Crystal  Space group  Case  Method  Remark  Result
orthorhombic NiZrSi  Pnma, no. 62  neutral Zr antisite on the Ni site (ZrNi), 24 atoms/cell  HSE06  -  density of states within about 0.4 eV of the Fermi level 0.387 states/eV per atom
tetragonal Rh6VTa  P4/mmm, no. 123  neutral vanadium antisite on the Ta site, 32 atoms/cell  HSE06  -  density of states within about 0.4 eV of the Fermi level 0.407 states/eV per atom
Mo2WPt12  I4/m  -  r2SCAN  -  density of states within about 0.4 eV of the Fermi level 0.834 states/eV per atom; energy of mixing from MoPt4 and WPt4 in the I4/m structure -0.245 meV/atom
Cu3V2O8  P21/c  W substituting for V, 1 in 4  PBEsol  not the ground state  density of states within about 0.4 eV of the Fermi level 0.288 states/eV per atom; spin polarisation near the Fermi level -52.34 %; net spin moment of the cell 4.969 μB; largest spin moment on one atom 0.558 μB
hexagonal Sc3C2Sb  P63/mmc, no. 194  Hf dopant on a Sc site (HfSc) (3-fold site), 1 of 18 replaced  r2SCAN  doubtful: the cells may differ in a second way, such as a distortion that only some of them made, so their differences needn't come from the stated change  density of states within about 0.4 eV of the Fermi level 0.358 states/eV per atom
trigonal Al8LaMg3  P3m1, no. 156  -  r2SCAN+SOC  -  density of states within about 0.4 eV of the Fermi level 0.389 states/eV per atom
tetragonal Al2AuSc3  P4/mmm, no. 123  -  r2SCAN  -  density of states within about 0.4 eV of the Fermi level 0.667 states/eV per atom; shear modulus (Hill average) 43.21 GPa; Young's modulus (Hill average) 111.9 GPa; elastic constant C11 118.2 GPa; elastic constant C12 83.45 GPa; elastic constant C13 74.20 GPa
hexagonal Pd6YCa  P-6m2, no. 187  -  rVV10  -  density of states within about 0.4 eV of the Fermi level 0.780 states/eV per atom
Mn2Rh3Ge  P-3m1  -  r2SCAN  -  density of states within about 0.4 eV of the Fermi level 0.306 states/eV per atom; spin polarisation near the Fermi level 61.90 %; largest spin moment on one atom 3.856 μB
rock-salt HfC  Fm-3m  Pt substituting for Hf, 1 in 16  optPBE-vdW  -  density of states within about 0.4 eV of the Fermi level 0.145 states/eV per atom
ThSi2-type YSi2  I41/amd  Pt substituting for Si, 1 in 20  LDA  -  density of states within about 0.4 eV of the Fermi level 0.421 states/eV per atom
monoclinic PtNiTe10  C2/m, no. 12  -  N12  -  density of states within about 0.4 eV of the Fermi level 0.436 states/eV per atom
Sn2SiGe3  I-4m2  neutral Ge-on-Sn antisite, 30-atom cell  LDA  -  density of states within about 0.4 eV of the Fermi level 0.064 states/eV per atom
monoclinic InSc4S2  P21/m, no. 11  I dopant on a S site (IS), 1 of 8 replaced  r2SCAN  -  density of states within about 0.4 eV of the Fermi level 0.630 states/eV per atom
tetragonal OsLaGe3  I4mm, no. 107  Sn dopant on a Ge site (SnGe) (6-fold site), with 6.67% tin  PBEsol  -  density of states within about 0.4 eV of the Fermi level 0.375 states/eV per atom
L12 Pt3Ti  -  Pb dopant on a Ti site (PbTi), 1 of 8 replaced  HSE06  doubtful  density of states within about 0.4 eV of the Fermi level 0.285 states/eV per atom
hexagonal Ti3HfC2  P63/mmc, no. 194  -  vdW-DF3-opt1  -  density of states within about 0.4 eV of the Fermi level 0.650 states/eV per atom
L12 InNi3  -  Ru dopant on an In site (RuIn), with 12.5% ruthenium  PBEsol  -  density of states within about 0.4 eV of the Fermi level 1.185 states/eV per atom; spin polarisation near the Fermi level -2.11 %; largest spin moment on one atom 0.029 μB
TaRhNi4  F-43m  -  v2-sregTM  -  density of states within about 0.4 eV of the Fermi level 1.083 states/eV per atom
triclinic Sc6Si2Te3Se  P-1, no. 2  -  OFR2  -  density of states within about 0.4 eV of the Fermi level 0.380 states/eV per atom
Sc3SbSe2  C2/c  -  HSE06  -  density of states within about 0.4 eV of the Fermi level 0.430 states/eV per atom
tetragonal Zn5Zr4Sc  P4/mmm, no. 123  neutral Zn vacancy (VZn) (site 3 of 3), 40 atoms/cell  PBEsol  -  density of states within about 0.4 eV of the Fermi level 0.741 states/eV per atom
CaMo2Ge2C  P4/mmm  N substituting for C, 1 in 4  BEEF-vdW  -  density of states within about 0.4 eV of the Fermi level 0.517 states/eV per atom
hexagonal BiMg15  P-6m2, no. 187  -  AM05+SOC  -  density of states within about 0.4 eV of the Fermi level 0.440 states/eV per atom
PdIn  Pm-3m  Mo substituting for Pd, 1 in 16  PBEsol  -  density of states within about 0.4 eV of the Fermi level 0.364 states/eV per atom
UPtAl  P-62m  neutral Pt vacancy (next to 3 Al and 6 U), 27-atom cell  PBEsol+SOC  doubtful  density of states within about 0.4 eV of the Fermi level 1.571 states/eV per atom; net spin moment of the cell 6.248 μB; largest spin moment on one atom 1.310 μB; largest orbital moment on one atom, in size 1.477 μB
hexagonal Al3Ga2Ba3  P63/mmc, no. 194  Li dopant on a Ga site (LiGa), 1 of 8 replaced  HISS  -  density of states within about 0.4 eV of the Fermi level 0.347 states/eV per atom
hexagonal Ti5Si3  -  -  r2SCAN  -  density of states within about 0.4 eV of the Fermi level 0.638 states/eV per atom
D03 GaFe3  -  Bi dopant on a Ga site (BiGa), 1 of 8 replaced  PBEsol  -  density of states within about 0.4 eV of the Fermi level 0.939 states/eV per atom; spin polarisation near the Fermi level -25.80 %; net spin moment of the cell 46.59 μB; largest spin moment on one atom 2.486 μB
tetragonal Cu4NiRh  P4/mmm, no. 123  -  mBEEF  -  density of states within about 0.4 eV of the Fermi level 0.839 states/eV per atom
trigonal RhZr6Sb2  P31m, no. 157  Pb dopant on a Sb site (PbSb), 1 of 6 replaced  HSE06  -  density of states within about 0.4 eV of the Fermi level 0.612 states/eV per atom
NiAs-type CuSn  -  -  PBEsol  -  density of states within about 0.4 eV of the Fermi level 0.331 states/eV per atom